Simulation summary

GeSi2Ti5 (Cmcm) (double counting: fixed, bands: r2scan, kelvin: 600) was studied in r2SCAN+DMFT at 600 K with a fixed double counting, paramagnetic, where its calculated paramagnetic-phase band gap from dynamical mean-field theory equals 0.0 eV, its DFT+DMFT mass enhancement factor equals 1.19, its linear specific-heat coefficient γ (DMFT, per f.u.) equals 11.9 mJ/(mol K²), its DMFT long-time local moment along one axis in the paramagnetic state, maximum over sites equals 0.13 Bohr magnetons and its largest single-axis instantaneous local moment from dynamical mean-field theory equals 1.62 Bohr magnetons.

Within PBEsol+DMFT at 600 K with a fixed double counting, paramagnetic, CoGe2Y (Cmcm) is found to have a calculated paramagnetic-phase band gap from dynamical mean-field theory of 0.0 eV, a DFT+DMFT mass enhancement factor of 1.17, a linear specific-heat coefficient γ (DMFT, per f.u.) of 5.0 mJ/(mol K²), a largest single-axis instantaneous local moment from dynamical mean-field theory of 1.35 Bohr magnetons and a DMFT long-time local moment along one axis in the paramagnetic state, maximum over sites of 0.10 Bohr magnetons.